DFT results

Cu2InAlTe4 (I-4)
functional: DFT-HSE06
ΔH$_f$: -0.47 eV per atom

Ba$_2$ZrS$_4$ (Pnma, orthorhombic), no spin
functional: r2SCANh
ΔH$_f$: -2.18 eV per atom

RbTlSe$_3$ (Cmc2$_1$, orthorhombic)
functional: r2SCAN+rVV10
ΔH$_f$: -0.61 eV per atom

TiIr7 (Fm-3m)
functional: DFT-r2SCAN
ΔH$_f$: -0.41 eV per atom

Mg$_{16}$Sn$_{16}$SbAs$_{16}$P$_{15}$ (C2, monoclinic)
functional: HSEsol
ΔH$_f$: -0.36 eV per atom

Nowotny–Juza LiZnP
functional: DFT-r2SCAN
ΔH$_f$: -0.66 eV per atom

CaMg$_3$ (Fm$\bar{3}$m, cubic)
functional: DFT-r2SCAN
ΔH$_f$: -0.05 eV per atom

Ba$_2$ZnAs$_2$ (Ibam, orthorhombic)
functional: DFT-r2SCAN
ΔH$_f$: -1.17 eV per atom